Calculated properties

According to DFT-PBE, Na6BiSbO8 (P2) has a formation energy per atom of -1.6 eV per atom.

According to MACE-MPA-0 (machine-learned potential), intermetallic Pt3Zn3AlPb (Amm2) (remark: doubtful: it relaxed to a cell whose proportions differ from the given one's by over 8%; without LO-TO splitting) has a highest-frequency Γ mode without LO–TO splitting of 264 cm-1.

At the DFT-PBEsol level, indium arsenide (InAs) (Immm) (on the lattice of InSb) shows a mean nearest-neighbour (NN) spacing of 3.006 Å and a ⟨d⟩ from the As site to its 8 NNs of 3.152 Å.

According to DFT-PBEsol, ordered Zr0.5Ti0.5N (R-3m) (remark: doubtful: it includes the strain energy of another functional's geometry) has a formation energy per atom of -1.9 eV per atom.

At the SCAN level, magnesium zinc oxide (Mg4Zn3O7) (R3m) (remark: doubtful: it includes the strain energy of another functional's geometry) shows a relative energy taking the R-3m atomic ordering with 43% unlike-species pairs as zero of 0.957 meV/atom.

At the DFT-PBE level, intermetallic Fe4Co3Pt (P4/mmm) (-1% biaxial strain in the (100) plane) shows a net spin moment of 2.1 μB per atom.

According to PET-MAD-S 1.6 (machine-learned potential), an isolated sheet of gallium antimonide (GaSb) (on the lattice of AlSb) has a min. optical phonon freq. at Γ (imag. as negative) of 38.69 cm-1.

As measured, GeTe (R3m) has a highest zone-centre phonon of 122 cm⁻¹ (rhombohedral, A1 mode, Raman). According to DFT-PBE, alpha-GeTe (remark: without LO-TO splitting) has a highest-frequency Γ mode without LO–TO splitting of 135 cm-1.

At the DFT-PBE level, spinel MnNi2O4 (remark: not the ground state; doubtful: it includes the strain energy of another functional's geometry) shows a formation energy per atom of -1.0 eV per atom.

According to DFT-PBEsol, intermetallic SrPb3 (Pm-3m) has a formation energy per atom of -0.4 eV per atom.

According to vdW-DF, In3Ga3Sb2As4 (Pm) has a mean atomic volume of 31 A^3/atom.

According to vdW-DF, indium aluminum selenide (InAlSe3) (C2/m) (+4.5% uniaxial strain along [100], other dimensions held) has a calculated VBM–CBM gap of 0.0 eV.

At the DFT-PBE level, an isolated sheet of ZrSSe (remark: without LO-TO splitting) shows a highest-frequency Γ mode without LO–TO splitting of 311 cm-1.

At the DFT-PBE level, InGaAl2Se6 (Cm) (+2.4% biaxial strain in the (001) plane, other dimensions held) shows an effective mass of electrons of 0.23 mₑ.

When ZnTe (F-43m) is measured, the static permittivity is 10.4 (cubic, 300 K). According to DFT-PBEsol, cubic ZnTe (remark: doubtful) has a static relative permittivity of 11.

At the DFT-PBE level, AgCu4As3S4 (Pm) (-1.5% biaxial strain in the (001) plane) shows a maximum distance from Ag to its first-shell neighbors of 2.749 Å and a strain perpendicular to the (001) plane of 1.480 %.